{"compound": "otherwise clean Ge(001)-2×1, with one Ga atom as the first atom's partner in its dimer", "system": "reaction Cl* + H* → HCl(g) (recombinative desorption) at neighbouring atoms of two dimers in one row (Ge-Cl and Ge-H), 2.56 nm² cell", "method": "r2SCAN+rVV10", "remark": "not checked against measurements", "reaction energy including product desorption [eV]": 1.87, "surface reaction energy excluding product desorption [eV]": 1.80, "energy of desorption of the gaseous product [eV]": 0.08}
{"compound": "α-cristobalite SiO2(101) with a single-silanol density of 4.9 nm⁻²", "system": "band of the Si-O stretch of OH bonded to Si (mixed with the bend of OH bonded to Si; motion of the slab's own bonds; the lower in wavenumber of 2 such; 2 modes per cell) at the reacting site after the step O-H* + MoOCl4 → O-MoOCl3* + HCl, 1.6 nm² supercell", "method": "GGA-PBEsol", "remark": "not checked against measurements; the product may have lower forms; less sure, as it couples to atoms that were held", "per-cell infrared absorption intensity for light polarized normal to the surface [km/mol]": 58}